1. unsupported 6-cation-layer HfO2 (100) slab cleaved from the centrosymmetric orthorhombic Pbcn phase, top and bottom surfaces each with 2 H2O added per 30 Å², Miller indices of the 4.9 × 5.7 × 5.2 Å cell: r2SCAN+rVV10 (remark: not checked against measurements) average net cation charge from Bader analysis in cation layer 1 from the surface, mean of both surfaces 2.68 e, average net cation charge from Bader analysis in cation layer 2 from the surface, mean of both surfaces 2.66 e, average net cation charge from Bader analysis in cation layer 3 from the surface, mean of both surfaces 2.66 e